Si substituting for Ni at the Σ3 (112)[1-10] symmetric tilt grain boundary in CsCl-type NiAl, boundary loaded with 1.24 solute atoms per nm² by DFT-PBEsol (remark: not checked against measurements) => segregation energy relative to the equivalent site in bulk NiAl (negative if bound), most stable site -0.58 eV